Computed values

With DFT (r2SCAN), we obtain for Mg<sub>2</sub>Nb<sub>2</sub>O<sub>7</sub> (#12) a principal component of the electric field gradient at the magnesium site of 1.58 ×10²¹ V/m², a (V<sub>xx</sub> − V<sub>yy</sub>)/V<sub>zz</sub> at the Mg site of 0.44, a magnitude of C<sub>Q</sub>(Mg) of 7.59 MHz, a Mg NQR frequency ν<sub>NQR</sub> (highest line) of 2.20 MHz, a principal component of the electric field gradient at the niobium site of 3.49 ×10²¹ V/m² and a (V<sub>xx</sub> − V<sub>yy</sub>)/V<sub>zz</sub> at the Nb site of 0.98.